DFT results

* CaLa4Y15 (P4/mmm, No. 123): DFT (r2SCAN) electrons per atom (filled shells, La 5d) 2.6, band centre from the Fermi level (filled shells, La 5d) -1.02 eV, electrons per atom (filled shells, La 4f) 0.1, band centre from the Fermi level (filled shells, La 4f) -0.59 eV, electrons per atom (filled shells, Y 4d) 2.0, band centre from the Fermi level (filled shells, Y 4d) -0.91 eV
* La2Cu3AgGa4 (P-4m2, No. 115): DFT (r2SCAN) electrons per atom (filled shells, Ag 4d) 9.7, band centre from the Fermi level (filled shells, Ag 4d) -5.27 eV, electrons per atom (filled shells, Ga 4s) 1.2, band centre from the Fermi level (filled shells, Ga 4s) -6.26 eV, electrons per atom (filled shells, Ga 4p) 2.4, band centre from the Fermi level (filled shells, Ga 4p) -2.37 eV
* Li3LaPo3 (R-3): r²SCAN+rVV10 electrons per atom (filled shells, La 5d) 1.8, band centre from the valence band top (filled shells, La 5d) -1.92 eV, electrons per atom (filled shells, La 4f) 0.2, band centre from the valence band top (filled shells, La 4f) -0.80 eV, electrons per atom (filled shells, Po 6p) 4.9, band centre from the valence band top (filled shells, Po 6p) -1.43 eV
* Zr3Al (Pmmn, No. 59): DFT (r2SCAN) electrons per atom (filled shells, Zr 4d) 3.1, band centre from the Fermi level (filled shells, Zr 4d) -1.47 eV, electrons per atom (filled shells, Al 3p) 2.4, band centre from the Fermi level (filled shells, Al 3p) -2.27 eV